Calculated properties

Mg14MnCrO16 in Pmmm | r²SCAN+U | effective mass of electrons along the crystallographic a axis: 0.98 m_0
In3SCl7 in P3m1 | r²SCAN+rVV10 | ab-plane effective electron mass: 0.38 m_0 | m_e* along c: 0.56 m_0
Na3ZnIn3Cl8 in R-3m | r²SCAN+rVV10 | ab-plane effective electron mass: 0.58 m_0 | m_e* along c: 0.83 m_0
TlTcCl4 in P-1 | r²SCAN+rVV10 | effective electron mass along a direction 16° from [010]: 2.2 m_0 | m_e* (13° from [011]): 2.3 m_0 | electron effective mass at 3° from the normal to the bc plane: 5.6 m_0
Ba5Si2N6 in C2/m | r²SCAN | electron effective mass along b: 0.35 m_0 | m_e* (28° from [101]): 1.3 m_0 | m_e* (9° from [10−1]): 4.9 m_0
C18H28F6O6Zn in P-1 | r²SCAN+rVV10 | electron effective mass at 13° from the normal to the bc plane: 16 m_0 | m_e* (12° from [01−1]): 37 m_0
C10H6Br4Cl2CuN2 in C2/c | r²SCAN+rVV10 | electron effective mass along b: 23 m_0
zircon ScVO4 | r²SCAN | ab-plane effective electron mass: 1.3 m_0 | m_e* along c: 0.92 m_0